Compound & Symmetry & Theory & Remark & Splitting of the top two valence bands [eV] \\
\hline
Na2TiWO6 & P4mm & r²SCAN & - & 0.16 \\
YBS$_3$ & P2$_1$/c & r²SCAN & - & 0.05 \\
Ta$_3$YSe$_6$ & P6$_3$22 & r²SCAN & - & 0.01 \\
BaMoO$_6$Se & P2$_1$/c & r²SCAN & - & 0.00 \\
K$_4$P$_4$O$_8$N$_4$H$_4$·4H$_2$O & P2$_1$/c & r²SCAN & - & 0.00 \\
Ba$_5$As$_2$O$_2$ & Ima2 & r2SCAN+rVV10 & - & 0.01 \\
Ra$_4$CaCu$_2$O$_9$C & Amm2 & r²SCAN & Its Cu is formally divalent, but has no moment here. Opposed spins weren't tried, and may lie lower and have a far wider gap, so this state and its values may be false & 0.02 \\
LaAg(SeO4)2 & P-3m1 & r²SCAN & - & 0.00 \\
C16H14O6 & Pba2 & r2SCAN+rVV10 & - & 0.00 \\
Li2PaF7 & C2/c & r²SCAN & - & 0.00 \\
BaRbAs & Pnma & r2SCAN+rVV10 & - & 0.00 \\
C$_2$H$_9$N$_4$O$_4$PS & P-1 & r2SCAN+rVV10 & - & 0.10 \\
epsilon-gallium monotelluride & P-6m2 & r2SCAN+rVV10 & - & 0.99 \\
Na3NpHf2N6 & C2/m & r²SCAN & - & 0.48 \\
CoPrLi$_2$H$_8$ & P-3m1 & r²SCAN & - & 0.90 \\
Bi$_3$Ca$_6$P & C2/m & r2SCAN+rVV10 & - & 0.00 \\
MgSnSiO5 & C2/c & r²SCAN & - & 0.23 \\
Bi$_4$As$_2$S$_3$ & P-3m1 & r2SCAN+rVV10 & - & 0.13 \\
CaGeF$_6$ & Fm-3m & r²SCAN & - & 0.00 \\
C$_{16}$H$_{12}$F$_2$N$_2$O & P-1 & r2SCAN+rVV10 & - & 0.27 \\
dialuminum triselenide (Al$_2$Se$_3$) & Pnma & r²SCAN & - & 0.00 \\
barium orthoborate (Ba$_3$(BO$_3$)$_2$) & C2/m & r²SCAN & - & 0.13 \\
TaSrRbO$_4$ & P2$_1$/m & r²SCAN & - & 0.05 \\
AgSO3F & P21 & r²SCAN & - & 0.05 \\
CsLi$_2$S$_3$H$_3$ & P2$_1$/m & r²SCAN & - & 0.00 \\
RuK$_4$H$_6$ & R-3c & r²SCAN & - & 0.00 \\
ErScS3 & Pnma & r²SCAN & - & 0.10 \\
ordered SrSe$_{0.25}$S$_{0.75}$ & C2/m & r2SCAN+rVV10 & - & 0.00 \\
C$_{10}$H$_{14}$Br$_2$ClN & P-1 & r2SCAN+rVV10 & - & 0.03 \\
U$_3$BaRb$_4$O$_{12}$ & Im-3m & r²SCAN & - & 0.00 \\
Tl$_3$BS$_3$ & P2$_1$/m & r²SCAN & - & 0.34 \\
CaSn2O2(PO4)2 & Fddd & r²SCAN & - & 0.06 \\